{"formula": "reaction Mo(N(CH3)2)* → Mo* + N(CH3)2* on Mo/N-terminated β-Mo2N(001)", "xc": "r2SCAN+rVV10//rev-vdW-DF2", "remark": "the same calculation in rev-vdW-DF2 missed its lab check", "E_TS − E_IS, with the adsorbed reactant as initial state [eV]": 0.80}
{"formula": "NiAl(110) at a terrace Cl density of 4.3 per nm²", "case": "etch step *AlCl2 + *Cl → AlCl3(g) (the Al is an adatom, and takes Cl from the terrace), 0.92 nm² surface cell", "xc": "r2SCAN+rVV10", "remark": "not checked against measurements", "ΔE_rxn including desorption of the products [eV]": 2.00, "reaction energy to the adsorbed products, before desorption [eV]": -0.01, "energy change on desorption of the gaseous product [eV]": 2.01}
{"formula": "GaInZnO4", "sg": "#160", "case": "iron replacing indium, orientationally averaged, ordered configuration, 1×10²⁰ cm⁻³ defects in the +2 charge state with 3 unpaired electrons each, without scattering by free carriers", "xc": "HSE06 (partly with r2SCAN force constants) + T-matrix and Boltzmann transport", "remark": "the same calculation in r2SCAN missed its lab check on dopants that give free carriers; the defect's scattering is probably a little low; leaves out scattering by the defect's spin or reorientation; the change in the bonds probably reaches beyond the atoms calculated; the real, disordered material conducts heat much less well", "lattice thermal conductivity (T = 300 K, boundary mean free path Λ_b = 20 nm) [W/(m K)]": 4.99, "lattice thermal conductivity (T = 300 K, boundary mean free path Λ_b = 100 nm) [W/(m K)]": 8.46, "lattice thermal conductivity (T = 300 K, boundary mean free path Λ_b = 1000 nm) [W/(m K)]": 14.3}
{"formula": "H-passivated Ge(100)-(2×1), each dimer atom bonded to one H", "case": "reaction Ge-H* + TiCl4 → Ge-TiCl3* + HCl (ligand exchange on a hydrogen-ended surface), 1.28 nm² surface cell", "xc": "transition-state theory on HSE06-D3(BJ)//r2SCAN+rVV10", "remark": "not checked against measurements", "log₁₀ of the rate of crossing the barrier from the gas, per free site, in s⁻¹, at p = 1 Torr and T = 100 °C": -7.1, "log₁₀ of the rate of crossing the barrier from the gas, per free site, in s⁻¹, at p = 1 Torr and T = 200 °C": -5.2, "log₁₀ of the rate of crossing the barrier from the gas, per free site, in s⁻¹, at p = 1 Torr and T = 300 °C": -3.9, "log₁₀ of the rate of crossing the barrier from the gas, per free site, in s⁻¹, at p = 1 Torr and T = 400 °C": -3.0, "log₁₀ of the first-order rate constant for reaction from the adsorbed state, in s⁻¹, at 100 °C": -3.8, "log₁₀ of the first-order rate constant for reaction from the adsorbed state, in s⁻¹, at 200 °C": -0.3}
{"formula": "Al3YN4", "sg": "#8", "case": "phosphorus replacing aluminum, alloy with ordered site occupancy, 2a crystallographic site with 4 adjacent nitrogen atoms, 1.96 Å away on average", "xc": "r2SCAN with HSE06 band edges", "remark": "a charge may not be stable; a further charge may be stable", "upper limit of the stable charge-state range [e]": 2, "lowest thermodynamically stable charge state [e]": -3}
{"formula": "gaseous SiMe3(Me-amd)", "case": "name: (N,N'-dimethylacetamidinato)trimethylsilane", "xc": "ωB97X-D3(BJ)", "C-Si-N bond angle (min.) [deg]": 84, "largest carbon–silicon–nitrogen bond angle [deg]": 160, "N-Si-N bond angle [deg]": 54}
{"formula": "adlayer of NiCp on Ni-terminated δ-Ni2Si(100) (axes b < a < c)", "case": "surface cell area 1.57 nm²", "xc": "RPBE//rev-vdW-DF2", "remark": "not checked against measurements", "E_f per adsorbate at 0.6 nm⁻² (average, referenced to Ni(s), CH4(g) and H2(g)) [eV]": 5.73, "E_f per adsorbate at 1.3 nm⁻² (average, referenced to Ni(s), CH4(g) and H2(g)) [eV]": 5.75, "E_f per adsorbate at 2.5 nm⁻² (average, referenced to Ni(s), CH4(g) and H2(g)) [eV]": 6.10, "E_f per adsorbate at 3.2 nm⁻² (average, referenced to Ni(s), CH4(g) and H2(g)) [eV]": 6.38, "E_f per adsorbate at 3.8 nm⁻² (average, referenced to Ni(s), CH4(g) and H2(g)) [eV]": 6.70, "E_f per adsorbate at 4.5 nm⁻² (average, referenced to Ni(s), CH4(g) and H2(g)) [eV]": 7.07}
{"formula": "freestanding (001)-oriented tetragonal Hf0.5Zr0.5O2 (P42/nmc) thin film with a thickness of 4 cation layers", "case": "indexed on a 3.6 × 3.6 × 5.2 Å cell, Hf and Zr in alternate planes, in-plane lattice relaxed, with areas as cut, bare", "xc": "HSE06 on r2SCAN+rVV10 geometries", "remark": "not checked against measurements; the film left that phase as it relaxed, and what it became depends on the search; the k-mesh can miss a band edge", "ionization energy averaged over both surfaces [eV]": 9.25, "average electron affinity (EA) of the top and bottom surfaces [eV]": 3.50, "theoretical electronic band gap (counting any surface states) [eV]": 5.75}
{"formula": "SiHF adsorbed on Si/Ti-terminated C54-TiSi2(131) (axes a < b < c)", "xc": "RPBE//rev-vdW-DF2", "remark": "the same calculation in rev-vdW-DF2 missed its lab check; some starts fell apart, so it may be short-lived", "E_form (ref. HF(g), SiH4(g), H2(g)) [eV]": -1.79}
{"formula": "W(NtBu)2(NMe2)2 adsorbed on bare anatase TiO2(101)", "case": "molecular adsorbate, areal density 0.52 nm⁻²", "xc": "r2SCAN+rVV10", "E_def,surf [eV]": 1.44, "distortion energy of the adsorbate, E_dist,ads [eV]": 2.44, "interaction energy (E_int) of the distorted fragments, adsorbate and surface [eV]": -5.98, "adsorption energy contribution from nonlocal vdW correlation [eV]": -1.11}
{"formula": "zinc-blende GaAs", "sg": "F-43m", "case": "Ru on Ga's site, charge +1, no free-carrier scattering, 1e20 defects/cm³", "xc": "r2SCAN + T-matrix and Boltzmann transport", "remark": "this method missed its lab check on dopants that give free carriers", "κ_lat at 300 K with the defects modeled as pure mass disorder [W/(m K)]": 38.9}
{"formula": "the reaction ZnCl* → Zn* + Cl* on Ru(0001)", "xc": "harmonic transition-state theory on r2SCAN+rVV10//rev-vdW-DF2", "remark": "the same calculation in rev-vdW-DF2 missed its lab check on barriers", "log10 of the forward rate constant in s⁻¹ at 200 °C": 11.7, "log10 of the forward rate constant in s⁻¹ at 300 °C": 11.7, "log10 of the forward rate constant in s⁻¹ at 400 °C": 11.7, "log10 of the reverse rate coefficient in s⁻¹ per surface site at 300 °C, for unit coverages of the reacting species": 7.4}
{"formula": "the reaction SiBr3Cl* → SiBr3* + Cl* on Si-terminated Mo3Si(110)", "xc": "optB88-vdW//rev-vdW-DF2", "remark": "not checked against measurements", "reaction energy relative to isolated adsorbed species, without coadsorbate interactions [eV]": -1.36}
{"formula": "breaking of the Ge-O bond in a cluster model of GeO2, Ge(OH)3-OGeH3, on reaction with HF2⁻ in the aqueous phase", "case": "3 additional explicit H₂O, etchant at 1 mol L⁻¹, associative reaction path", "xc": "ωB97M-V/SMD//B3LYP-D4", "remark": "this method missed its lab check", "electronic energy of the pre-reaction complex with respect to the separated reactants [kJ mol⁻¹]": -59.4, "electronic energy of the first transition state (Ge-F bond formation) relative to the separated reactants [kJ mol⁻¹]": -39.3, "ΔE_el (separated reactants → INT1 adduct) [kJ mol⁻¹]": -62.2, "electronic energy of the hydrogen-transfer transition state (TS2) referenced to the infinitely separated reactants [kJ mol⁻¹]": -51.5, "electronic energy of the addition intermediate Int2 relative to the separated-reactant asymptote [kJ mol⁻¹]": -69.4, "electronic energy of TS3 (Ge-O bond cleavage) relative to the separated reactants [kJ mol⁻¹]": -51.6}
{"formula": "GaN", "case": "ruthenium replacing gallium, charge-state-specific ground-state geometry", "xc": "DD-r2SCAN", "remark": "not checked against measurements", "lowest principal elastic dipole moment at charge 0 (positive sign: defect expands the lattice) [eV]": 0.9, "median of the three elastic dipole tensor eigenvalues for the defect with charge 0 (positive when the crystal tends to expand) [eV]": 3.6, "maximum eigenvalue of the elastic dipole tensor P_ij for q = 0 (positive = expansive) [eV]": 9.8}
{"formula": "amorphous phase of In-Ga-Zn-O with 2:2:1 cation stoichiometry", "case": "In atom (neighbours O at 2.05, 2.11, 2.20, 2.22, 2.31 and 2.31 Å; nearest metal Ga at 2.94 Å), undefected host, quenched structure no. 2", "xc": "LAK ΔSCF on r2SCAN geometries", "remark": "not checked against measurements; a learned potential made the glass", "XPS chemical shift ΔE_b of the In 3d level relative to its mean in the defect-free film [eV]": -0.42}